{"compound": "Cu3ZnO4", "space_group": "P-43n", "method": "r2SCAN+rVV10", "ρ_calc [g/cm3]": 6.66, "energy above the convex hull of competing phases [meV atom⁻¹]": 48, "E_coh [eV atom⁻¹]": 4.15}
{"compound": "orthorhombic KTlBr4 (potassium thallium bromide)", "space_group": "Pnna", "system": "(110) slab", "method": "r2SCAN+rVV10", "surface energy γ [J m⁻²]": 0.20}
{"compound": "orthorhombic PbMn2F6 (lead manganese fluoride)", "space_group": "Pmn21", "method": "r2SCAN+U", "bulk modulus [GPa]": 52}
{"compound": "monoclinic Ti2MoN4 (titanium molybdenum nitride)", "space_group": "P2/m", "method": "DFT (r2SCAN)", "ρ_calc [g/cm3]": 5.88, "E_coh [eV atom⁻¹]": 6.18, "electronic density of states at the Fermi level N(E_F) [per eV per atom]": 0.17}
{"compound": "monoclinic Ni12OsTa7Te12 (nickel osmium tantalum telluride)", "space_group": "P2/m", "system": "(001) slab, nonmagnetic calculation", "method": "r2SCAN+rVV10", "surface energy γ [J m⁻²]": 0.20}
{"compound": "tetragonal ScIrO4 (scandium iridium oxide)", "space_group": "I41md", "method": "DFT (r2SCAN)", "calculated band gap [eV]": 0.00}
{"compound": "tetragonal Cr3Mn2 intermetallic", "space_group": "I4/mmm", "system": "(001) slab", "method": "r2SCAN+rVV10", "workfunction [eV]": 3.59}
{"compound": "tetragonal Cu3Mn4VTe8 (copper manganese vanadium telluride)", "space_group": "P-42m", "method": "r2SCAN+rVV10", "shear elastic modulus [GPa]": 15, "modulus of elasticity [GPa]": 37}
{"compound": "trigonal gadolinium monoxide (GdO)", "space_group": "P-3m1", "method": "DFT (r2SCAN)", "site magnetic moment (max.) [μ_B]": 6.88, "magnetization [T]": 0.00, "energy advantage of parallel spin alignment over the best alternative arrangement [meV per magnetic atom]": -37.9}
{"compound": "triclinic In2SbTe5", "space_group": "P1", "method": "r2SCAN+rVV10", "ρ_calc [g/cm3]": 5.79, "energy above the convex hull of competing phases [meV atom⁻¹]": 34, "E_coh [eV atom⁻¹]": 2.85, "electronic density of states at the Fermi level N(E_F) [per eV per atom]": 0.21}
{"compound": "CaPdInGe2", "space_group": "P4/nmm", "system": "no spin", "method": "DFT (r2SCAN)", "E_form [eV atom⁻¹]": -0.50}
{"compound": "MoS", "space_group": "Pnma", "method": "r2SCAN+rVV10", "E_form [eV atom⁻¹]": -0.73}